First-principles data

## CoPd3PtNi4 in Fmm2
DFT-r2SCAN results
electronic DOS in a window of about ±0.4 eV centered on the Fermi energy: 0.909 states/eV per atom
spin polarization ratio near the Fermi energy: -66.44 %
max. atomic spin moment ms: 2.220 μ_B
alloy formation enthalpy from the I4/mmm parent compounds CoPt4Ni4 and CoPd4Ni4: -5.521 meV/atom

## Hf2ZrSeTe5 in P3m1, No. 156, Ta_Hf center (next to 6 Te), 1 in 8
SOGGA results
electronic DOS in a window of about ±0.4 eV centered on the Fermi energy: 0.315 states/eV per atom

## Ga3N2P in I-4m2, No. 119, V_Ga× center (next to 4 N), 30-atom cell, from the pure elements
DFT-HSE06 results
remark: doubtful: it includes the strain energy of another functional's geometry
defect formation energy: 5.9 eV

## α-CuI2O6, Au_Cu center, 1 in 4
r2SCAN+rVV10 results
total spin moment ms of the cell: 2 μ_B
max. atomic spin moment ms: 0.702 μ_B

## CaY2Zn2(101) surface in P4/mbm, No. 127, 11.8 Å film
DFT-HSE06 results
calculated bandgap: 0.0 eV

## MgSn3 in I4/mmm, No. 139
DFT-r2SCAN results
electronic DOS in a window of about ±0.4 eV centered on the Fermi energy: 0.477 states/eV per atom

## M-GdNbO4, N_O center (3-fold site), 1 in 16
DFT-PBEsol results
lattice parameter a: 7.119 Å
b-axis lattice constant: 11.05 Å
length of lattice vector c: 5.105 Å
mean separation between the doped site and its nearest neighbour (NN): 1.911 Å
per-atom volume change ΔV/V0: 0.796 %

## ZrNiCuAl in P-6m2, Na substituting for Zr (8-fold site), 1 in 8
r2SCAN+SOC results
electronic DOS in a window of about ±0.4 eV centered on the Fermi energy: 0.518 states/eV per atom

## HfSnS2Te2 in P3m1, No. 156, V_S× center (next to 3 Hf), 24-atom cell
N12 results
electronic DOS in a window of about ±0.4 eV centered on the Fermi energy: 0.428 states/eV per atom

## Ca4Ag3Ge in R-3m, No. 166, V_Ag× center (next to 6 Ag and 8 Ca), 32-atom cell, from the pure elements
mBEEF results
remark: doubtful: it includes the strain energy of another functional's geometry
defect formation energy: 0.8 eV

## HfZrSn in Pnma, No. 62
DFT-HSE06 results
electronic DOS in a window of about ±0.4 eV centered on the Fermi energy: 0.605 states/eV per atom

## VIr2Al8 in Immm, No. 71
r2SCAN-L results
electronic DOS in a window of about ±0.4 eV centered on the Fermi energy: 0.209 states/eV per atom

## In4AgAu7Bi2Sb2 in Cm, No. 8
DFT-r2SCAN results
remark: doubtful: the cell and its end members may not have kept one structure
alloy formation enthalpy from the Amm2 parent compounds In2Au4BiSb and In2Ag4BiSb: -0.264 meV/atom

## ordered Ga0.25Al0.75Sb in Amm2, No. 38
GAM results
calculated largest Eg near the Fermi energy: 0.617 eV
calculated HOMO-LUMO energy gap ΔEHL: 0.617 eV

## Mg2Zr4CN in P-3m1
TM results
electronic DOS in a window of about ±0.4 eV centered on the Fermi energy: 0.677 states/eV per atom

## PrAlH6(11-20) surface in R-3m, No. 166, 15.7 Å film
DFT-HSE06 results
ionization potential (IP): 6.1 eV

## hexagonal perovskite Ba3CaRu2O9, V_O× center (next to 2 Ru), 30-atom cell
r2SCAN+D3(BJ)-ATM results
remark: not the ground state; doubtful: the cells may be in different spin or electronic states, so their differences needn't come from the stated change
total spin moment ms of the cell: 10 μ_B
max. atomic spin moment ms: 1.643 μ_B

## Y6BiSe5(010) surface in C2/m, No. 12, 12.3 Å film
BEEF-vdW results
remark: doubtful: it includes the strain energy of another functional's geometry
surface energy σ: 0.9 J m-2

## InAl5P6 in C222, No. 21, Cu_i× center, 24-atom cell
revTPSS results
calculated largest Eg near the Fermi energy: 1.382 eV
calculated HOMO-LUMO energy gap ΔEHL: 0.000 eV

## Rh3Al in I4/mmm, No. 139, Ge_Al center, 1 in 8
DFT-HSE06 results
electronic DOS in a window of about ±0.4 eV centered on the Fermi energy: 0.493 states/eV per atom

## Sc8BiSb3S4 in Fmm2
DFT-PBEsol results
electronic DOS in a window of about ±0.4 eV centered on the Fermi energy: 0.517 states/eV per atom
highest Γ-point phonon frequency of the simulation cell: 291.2 cm⁻¹
alloy formation enthalpy from the Pmmn parent compounds Sc2SbS and Sc2BiS: 2.182 meV/atom

## InNiGe(110) surface in F-43m, No. 216, 8.4 Å film
DFT-r2SCAN results
mean nearest-neighbour distance: 2.501 Å
film thickness t from the outermost nuclear positions: 6.806 Å
minimum nearest-neighbour distance: 2.409 Å

## SrGe2As2 in R-3m, No. 166, 2D sheet, 1 layer
DFT-HSE06 results
calculated bandgap: 1.2 eV

## BaPd2SnSb in P4/nmm, No. 129, V_Sb× center, 30-atom cell, from the pure elements
PET-MAD-S 1.6 (machine-learned potential) results
defect formation energy: 2.6 eV

## Mg8PSe7 in Cm, No. 8, far pair
DFT-HSE06 results
minimum distance between the two phosphorus atoms: 5.819 Å

## ordered InAs0.25Sb0.75 in I-42m, No. 121
DFT-r2SCAN results
lattice parameter a: 6.449 Å
length of lattice vector c: 12.88 Å
density: 5.577 g/cm³
mean nearest-neighbour distance: 2.733 Å
mean separation ⟨d⟩ between indium and its 4 closest neighbors: 2.793 Å

## rutile WO2(101) surface, 4.7 Å film
r2SCAN+SOC results
E_vac − EF: 3.9 eV
experiment: WO2 (P21/c): work function = 4.95 eV

## ordered Sc0.5In0.5N(010) surface in Pmc2_1, No. 26, 6.1 Å film
HISS results
remark: doubtful: it includes the strain energy of another functional's geometry
surface energy σ: 1.4 J m-2

## ordered Ta0.5Nb0.5SiP in P4mm, No. 99
r2SCAN+SOC results
electronic DOS in a window of about ±0.4 eV centered on the Fermi energy: 0.211 states/eV per atom

## U2IrC2 in I4/mmm, neutral H interstitial, 25-atom cell
DFT-PBEsol results
electronic DOS in a window of about ±0.4 eV centered on the Fermi energy: 1.536 states/eV per atom
spin polarization ratio near the Fermi energy: 37.88 %
total spin moment ms of the cell: 7.834 μ_B
max. atomic spin moment ms: 0.728 μ_B

## Mn3Pd4Zn in I4/mmm, No. 139, Ga_Zn center, 1 in 4
DFT-r2SCAN results
electronic DOS in a window of about ±0.4 eV centered on the Fermi energy: 0.306 states/eV per atom
spin polarization ratio near the Fermi energy: 2.70 %
total spin moment ms of the cell: 0.161 μ_B
max. atomic spin moment ms: 4.239 μ_B

## In2AlAs3 in C222_1, No. 20
HISS results
calculated minimum direct band gap: 1.555 eV